1. Ni6Mn3CrNb2 (space group C2/m): PET-OMat-S (machine-learned potential) ΔH_f -0.12 eV atom⁻¹
2. InRh2Mn (space group P4/mmm), (001) biaxial strain, ε_∥ = +2%, ε_⊥ = 0: HSE near-Fermi-level density of states (DOS, window half-width ≈ 0.2 eV) 0.204 states/eV per atom, spin polarization near the Fermi level -17.77 %, largest on-site spin moment 4.365 μB, strain energy 13.57 meV atom⁻¹, direction-averaged in-plane stress σ_ip (positive for tension) 6.674 GPa
3. In6Ag3Ni2Co (space group Pm): HSE near-Fermi-level density of states (DOS, window half-width ≈ 0.4 eV) 0.271 states/eV per atom
4. CuY (space group Cmcm), lattice parameters set to YAu values: HSE computed energy band gap 0.00 eV [experiment: unstrained CuY (B2 (CsCl type), Pm-3m): band gap 0 eV (a metal, no gap)]
5. ZnPd5Zr (space group P4/mmm): LDA (remark: doubtful: it includes the strain energy of another functional's geometry) ΔH_f -0.58 eV atom⁻¹
6. CuUP2 (space group I4/mmm), +4.5% biaxial strain parallel to (001): PBEsol+SOC (remark: doubtful) near-Fermi-level density of states (DOS, window half-width ≈ 0.2 eV) 1.423 states/eV per atom, largest on-site spin moment 0.655 μB, magnitude of the largest atomic orbital magnetic moment 0.967 μB
7. Al7P2As2Sb3 (space group R3m): vdW-DF (remark: doubtful: it includes the strain energy of another functional's geometry) ΔH_f -0.47 eV atom⁻¹
8. SrBi2Se6 (space group P-31m): MN12-SX computed energy band gap 0.00 eV